crystal; case; method; result
transition state of the gas-phase silylation Ni(tmeda)Cl2 + SiH4 → Ni(tmeda)(SiH3)Cl + HCl; "triplet path; tmeda: tetramethylethylenediamine"; ωB97X-D3(BJ); "Ni-Cl distance (breaking bond) 2.99 Å; Ni-Cl Mayer bond order (breaking bond) 0.20; H-Si distance (breaking bond) 2.16 Å; H-Si Mayer bond order (breaking bond) 0.16; Ni-Si distance (forming bond) 2.39 Å; Ni-Si Mayer bond order (forming bond) 0.83"
gas-phase ligand-exchange intermediate (reactants NiCl₂ + SiH₂Cl₂, products NiHCl + SiHCl₃); 2S + 1 = 3, old and new bonds coexisting; ωB97X-V; "Ni-Cl distance (bond that the reaction breaks) 2.41 Å; Ni-Cl Mayer bond order (bond that the reaction breaks) 0.42; Si-H distance (bond that the reaction breaks) 1.66 Å; Si-H Mayer bond order (bond that the reaction breaks) 0.50; Ni-H distance (bond that the reaction forms) 1.64 Å; Ni-H Mayer bond order (bond that the reaction forms) 0.45"
the gas-phase ligand exchange Ni(CH2CHCH2)Cp + SiCl(CH3)3 → NiCpCl + Si(CH2CHCH2)(CH3)3; -; ωB97X-D3(BJ); "Ni-Cl distance (new bond in the first product) 2.10 Å; Ni-Cl Mayer bond order (new bond in the first product) 1.02; Hirshfeld charge on the Ni in the first product 0.26 e; Si-C distance (new bond in the second product) 1.89 Å; Si-C Mayer bond order (new bond in the second product) 1.03; Hirshfeld charge on the Si in the second product 0.39 e"